amorphous GaZnO_x (Ga/Zn = 1/5), Ga atom (neighbours O at 1.84, 1.85 and 1.87 Å; nearest metal Zn at 2.67 Å; 2.77 Å from the defect) with the most spin in its sphere at an O vacancy holding one H (charge 0; as H on metal; the missing O was bonded to 1 Ga and 2 Zn; nearest metals Zn at 1.8 Å, Zn at 2.1 Å, Zn at 2.7 Å, Zn at 2.8 Å and Ga at 2.8 Å) by HSE06 on r2SCAN geometries (remark: a learned potential made the glass; the structure isn't a minimum in HSE06; this form is never the stable one in HSE06) -> spin-up minus spin-down s-electron count in the atomic PAW sphere 0.059 electrons, α minus β p-electron population in the atom's PAW sphere 0.073 electrons, d spin density integrated over the atom's PAW sphere 0.024 electrons
amorphous InGaZnO_x (In/Ga/Zn molar ratio 1/3/2), In atom (neighbours O at 2.08, 2.13 and 2.13 Å; nearest metal Ga at 3.01 Å; 1.65 Å from the defect) with the most spin in its sphere at an O vacancy (charge +1; the missing O was bonded to 2 In, 1 Ga and 1 Zn; nearest metals In at 1.7 Å, Ga at 1.8 Å, Zn at 2.6 Å, In at 2.6 Å and Ga at 3.7 Å) by LAK on r2SCAN geometries (remark: a learned potential made the glass; this form is never the stable one in HSE06) -> spin-up minus spin-down s-electron count in the atomic PAW sphere 0.102 electrons, α minus β p-electron population in the atom's PAW sphere 0.095 electrons, d spin density integrated over the atom's PAW sphere 0.005 electrons
amorphous Ga2O3, Ga atom (neighbours O at 1.87, 1.88, 1.89 and 2.28 Å; H at 1.69 Å; nearest metal Ga at 2.83 Å; 1.69 Å from the defect) at an O vacancy holding one H (charge 0; as H on metal; the missing O was bonded to 3 Ga; nearest metals Ga at 1.7 Å, Ga at 2.0 Å, Ga at 2.2 Å, Ga at 3.0 Å and Ga at 3.4 Å) by r2SCAN (remark: a learned potential made the glass; this form is never the stable one in HSE06) -> spin-up minus spin-down s-electron count in the atomic PAW sphere 0.039 electrons, α minus β p-electron population in the atom's PAW sphere 0.038 electrons, d spin density integrated over the atom's PAW sphere 0.009 electrons
low-density amorphous structure of InGaZnO₄ at 5.24 grams per cubic centimetre, Ga atom (neighbours O at 1.82, 1.87, 1.89 and 1.90 Å; nearest metal Zn at 2.88 Å; 5.29 Å from the defect) at an O vacancy holding one H (charge 0; as H on metal; the missing O was bonded to 2 Ga and 2 Zn; nearest metals Ga at 1.7 Å, Zn at 2.5 Å, Ga at 2.9 Å, In at 3.3 Å and Zn at 3.5 Å) by HSE06 on r2SCAN geometries (remark: a learned potential made the glass; this form is never the stable one in HSE06) -> spin-up minus spin-down s-electron count in the atomic PAW sphere 0.003 electrons, α minus β p-electron population in the atom's PAW sphere 0.003 electrons, d spin density integrated over the atom's PAW sphere 0.001 electrons
amorphous GaZnO_x (Ga/Zn = 5/1), O atom (neighbours Ga at 1.86 Å (which has 4 O), Ga at 1.90 Å (4 O), Ga at 2.08 Å (5 O); 1.71 Å from the defect) at an O vacancy (charge +1; the missing O was bonded to 2 Ga and 1 Zn; nearest metals Ga at 1.7 Å, Ga at 2.5 Å, Zn at 2.8 Å, Ga at 3.4 Å and Ga at 3.6 Å) by HSE06 on r2SCAN geometries (remark: a learned potential made the glass; it may ionize in a larger cell; this form is never the stable one in HSE06) -> spin-up minus spin-down s-electron count in the atomic PAW sphere 0.016 electrons, α minus β p-electron population in the atom's PAW sphere 0.041 electrons
amorphous In-Zn oxide (In:Zn = 1:5), Zn atom (neighbours O at 1.89, 1.94 and 1.97 Å; nearest metal Zn at 3.00 Å; 2.28 Å from the defect) at an O vacancy (charge +1; the missing O was bonded to 1 In and 3 Zn; nearest metals Zn at 2.0 Å, In at 2.0 Å, Zn at 2.3 Å, Zn at 2.4 Å and Zn at 3.6 Å) by LAK on r2SCAN geometries (remark: a learned potential made the glass; this form is never the stable one in HSE06) -> spin-up minus spin-down s-electron count in the atomic PAW sphere 0.003 electrons, α minus β p-electron population in the atom's PAW sphere 0.009 electrons, d spin density integrated over the atom's PAW sphere 0.008 electrons
amorphous In-Ga-Zn oxide (In:Ga:Zn = 1:3:6), H atom (neighbours Ga at 1.61 Å (which has 4 O), Zn at 1.81 Å (4 O); nearest O at 2.32 and 2.48 Å) at an O vacancy holding one H (charge 0; as H on metal; the missing O was bonded to 1 Ga and 3 Zn; nearest metals Zn at 1.5 Å, Ga at 2.1 Å, Zn at 2.6 Å, Zn at 3.1 Å and Ga at 3.2 Å) by LAK on r2SCAN geometries (remark: a learned potential made the glass; this form is never the stable one in HSE06) -> spin-up minus spin-down s-electron count in the atomic PAW sphere 0.002 electrons
amorphous InGaO_x (In/Ga = 1/1), In atom (neighbours O at 2.08, 2.08, 2.09, 2.10 and 2.26 Å; nearest metal Ga at 3.29 Å; 6.06 Å from the defect) at an O vacancy holding one H (charge 0; as H on metal; the missing O was bonded to 2 In and 1 Ga; nearest metals Ga at 1.8 Å, In at 2.3 Å, In at 2.6 Å, In at 3.7 Å and In at 3.7 Å) by HSE06 on r2SCAN geometries (remark: a learned potential made the glass; it may ionize in a larger cell; this form is never the stable one in HSE06) -> spin-up minus spin-down s-electron count in the atomic PAW sphere 0.003 electrons, α minus β p-electron population in the atom's PAW sphere 0.001 electrons, d spin density integrated over the atom's PAW sphere 0.000 electrons
amorphous Ga-Zn oxide (Ga:Zn = 2:1), Ga atom (neighbours O at 1.83, 1.88 and 1.90 Å; H at 1.54 Å; nearest metal Ga at 2.94 Å; 1.54 Å from the defect) at an O vacancy holding one H (charge 0; as H on metal; the missing O was bonded to 2 Ga and 1 Zn; nearest metals Ga at 1.8 Å, Ga at 2.1 Å, Zn at 2.4 Å, Ga at 3.6 Å and Ga at 3.6 Å) by HSE06 on r2SCAN geometries (remark: a learned potential made the glass; it may ionize in a larger cell; this form is never the stable one in HSE06) -> spin-up minus spin-down s-electron count in the atomic PAW sphere 0.008 electrons, α minus β p-electron population in the atom's PAW sphere 0.011 electrons, d spin density integrated over the atom's PAW sphere 0.003 electrons
amorphous GaZnO_x (Ga/Zn = 1/1), O atom (neighbours Ga at 1.90 Å (which has 4 O), Zn at 1.96 Å (3 O), Zn at 1.99 Å (3 O), Zn at 2.00 Å (4 O); 2.55 Å from the defect) at an O vacancy (charge +1; the missing O was bonded to 1 Ga and 3 Zn; nearest metals Zn at 1.9 Å, Zn at 1.9 Å, Ga at 2.0 Å, Zn at 2.1 Å and Zn at 3.7 Å) by HSE06 on r2SCAN geometries (remark: a learned potential made the glass; this form is never the stable one in HSE06) -> spin-up minus spin-down s-electron count in the atomic PAW sphere 0.007 electrons, α minus β p-electron population in the atom's PAW sphere 0.049 electrons
amorphous InGaZnO_x (In/Ga/Zn molar ratio 2/1/1), O atom (neighbours Zn at 2.05 Å (which has 4 O), In at 2.08 Å (5 O), In at 2.20 Å (5 O), In at 2.36 Å (6 O); 2.45 Å from the defect) at interstitial H (charge 0; as H on metal; nearest metals Zn at 1.7 Å, In at 2.1 Å, Zn at 2.6 Å, In at 2.8 Å and In at 3.0 Å) by HSE06 on r2SCAN geometries (remark: a learned potential made the glass; the structure isn't a minimum in HSE06; this form is never the stable one in HSE06) -> spin-up minus spin-down s-electron count in the atomic PAW sphere 0.005 electrons, α minus β p-electron population in the atom's PAW sphere 0.153 electrons
amorphous InGaZnO_x (In/Ga/Zn molar ratio 3/1/2), Zn atom (neighbours O at 1.93, 1.97 and 1.98 Å; nearest metal In at 3.01 Å; 1.7 Å from the defect) at an O vacancy (charge +1; the missing O was bonded to 3 In and 1 Zn; nearest metals Zn at 1.7 Å, In at 2.1 Å, In at 2.4 Å, In at 2.7 Å and In at 3.4 Å) by r2SCAN (remark: a learned potential made the glass; it may ionize in a larger cell; this form is never the stable one in HSE06) -> spin-up minus spin-down s-electron count in the atomic PAW sphere 0.018 electrons, α minus β p-electron population in the atom's PAW sphere 0.024 electrons, d spin density integrated over the atom's PAW sphere 0.012 electrons
amorphous In-Ga oxide (In:Ga = 1:5), H atom (neighbours Ga at 1.75 Å (which has 3 O); nearest O at 2.58 and 2.80 Å; H at 0.936 Å) at an O vacancy holding two H (charge +1; as H2; the missing O was bonded to 1 In and 2 Ga; nearest metals Ga at 1.9 Å, Ga at 2.2 Å, In at 2.4 Å, Ga at 3.3 Å and Ga at 3.6 Å) by r2SCAN (remark: a learned potential made the glass; this form is never the stable one in HSE06) -> spin-up minus spin-down s-electron count in the atomic PAW sphere 0.045 electrons
amorphous InGaZnO_x (In/Ga/Zn molar ratio 3/2/1), O atom (neighbours Ga at 1.83 Å (which has 3 O), Zn at 1.98 Å (4 O), In at 2.17 Å (6 O); 3.24 Å from the defect) at an O vacancy (charge +1; the missing O was bonded to 2 In and 2 Ga; nearest metals Ga at 1.8 Å, Ga at 1.9 Å, In at 2.2 Å, In at 2.4 Å and Ga at 3.5 Å) by HSE06 on r2SCAN geometries (remark: a learned potential made the glass; this form is never the stable one in HSE06) -> spin-up minus spin-down s-electron count in the atomic PAW sphere 0.004 electrons, α minus β p-electron population in the atom's PAW sphere 0.061 electrons
amorphous InGaZnO_x (In/Ga/Zn molar ratio 2/1/3), O atom (neighbours Zn at 2.01 Å (which has 4 O), In at 2.18 Å (4 O), In at 2.22 Å (5 O), In at 2.25 Å (6 O); 3.3 Å from the defect) at an O vacancy (charge +1; the missing O was bonded to 2 In and 2 Zn; nearest metals Zn at 2.0 Å, In at 2.1 Å, In at 2.4 Å, Zn at 2.8 Å and In at 3.4 Å) by r2SCAN (remark: a learned potential made the glass; it may ionize in a larger cell; this form is never the stable one in HSE06) -> spin-up minus spin-down s-electron count in the atomic PAW sphere 0.012 electrons, α minus β p-electron population in the atom's PAW sphere 0.051 electrons
amorphous In-Ga-Zn oxide (In:Ga:Zn = 1:1:4), H atom (neighbours Zn at 1.64 Å (which has 3 O), Zn at 1.73 Å (4 O); nearest O at 2.68 and 2.73 Å) at an O vacancy holding one H (charge 0; as H on metal; the missing O was bonded to 4 Zn; nearest metals Zn at 1.5 Å, Zn at 2.3 Å, Zn at 2.9 Å, Zn at 3.1 Å and Zn at 3.2 Å) by r2SCAN (remark: a learned potential made the glass; it may ionize in a larger cell; this form is never the stable one in HSE06) -> spin-up minus spin-down s-electron count in the atomic PAW sphere 0.006 electrons